Simulation summary

| crystal | symmetry | system | method | remark | ΔE_sub [eV] |
|---|---|---|---|---|---|
| CdHgZn2Se4 | P1 | Cu substituting for Zn (site 2 of 2), 1 in 8 | optPBE-vdW | doubtful: it includes the strain energy of another functional's geometry | 1.49 |
| BaYCuTe3 | Cmcm, No. 63 | antimony replacing tellurium (6-fold site), 1/18 substitution | DFT-r2SCAN | doubtful | 1.92 |
| HfZrCTe | P-3m1, No. 164 | tungsten replacing hafnium, 1/8 substitution | PET-MAD-S 1.6 (machine-learned potential) | - | 2.74 |
| PtAg3 | Pm-3m, No. 221 | aluminum replacing platinum, 1/8 substitution | DFT-HSE06 | doubtful: it includes the strain energy of another functional's geometry | -0.35 |
| LaPtSi2 | C2/c, No. 15 | germanium replacing silicon (3-fold site), 1/16 substitution | DFT-PBEsol | - | 0.04 |
| L12 AuCu3 | Pm-3m | In substituting for Cu, 1 in 24 | DFT-HSE06 | - | 0.01 |
| CdHgSe2 | P1, No. 1 | gold replacing mercury (site 1 of 2), 1/8 substitution | r2SCAN+rVV10 | - | 1.38 |
| NaAg3HfS4 | P-43m | Hg substituting for Na, 1 in 4 | r2SCAN+rVV10 | - | 3.31 |